Crystal	System	Method	Length of the Ge–H bond [Å]	Minimum Ge–Ge bond length [Å]	Maximum Ge–Ge bond length [Å]
clean Ge(100)-p(2×2) with buckled dimers	surface Ge atom (bonded to H and 3 Ge; 0.7 Å below the adsorbate-free surface's top heavy atom) beside intact adsorbed SiH3(NiPr2), coverage = 0.78/nm2	r2SCAN+rVV10	1.78	2.46	2.56